Calculated properties

When β-V2O5 (P21/m) (-1.2% uniaxial strain along [100]) is calculated with rVV10, the lowest optical phonon frequency at Γ (imaginary shown as negative) is 89.85 cm⁻¹.
When Ga2Al3As5 (Cm) (-1.6% uniaxial strain along [100]) is calculated with LDA, the computed lowest direct bandgap is 1.298 eV.